Calculated properties

When YCd$_3$ (Cmcm) (r2SCAN-optimized geometry with lattice parameters c < a < b) is calculated with LAK, the Sharvin conductance per unit area through the (001) plane is 0.560 ×10¹⁵ S/m², the Sharvin conductance per unit area through the (100) plane is 0.392 ×10¹⁵ S/m², the Sharvin conductance per unit area through the (010) plane is 0.418 ×10¹⁵ S/m², the Sharvin conductance per unit area through the (110) plane is 0.401 ×10¹⁵ S/m², the Sharvin conductance per unit area through the (101) plane is 0.520 ×10¹⁵ S/m² and the Sharvin conductance per unit area through the (011) plane is 0.547 ×10¹⁵ S/m².
When ZrO$_2$ + 3.12 at.% Sr (cation basis), orthorhombic Pbca, antipolar, with 1.56% of O sites empty to balance the dopant charge (in-plane cell vectors of the polar phase's (111) plane scaled by -2% biaxial strain, own orientation of lowest energy, one special quasi-random Zr$_{31}$SrO$_{63}$ cell) is calculated with r²SCAN+rVV10 (remark: not checked against measurements), the pseudocubic short-axis length is 5.012 Å, the pseudocubic lattice parameter b$_{pc}$, with a$_{pc}$ ≤ b$_{pc}$ ≤ c$_{pc}$ is 5.077 Å and the longest pseudocubic lattice constant is 5.234 Å.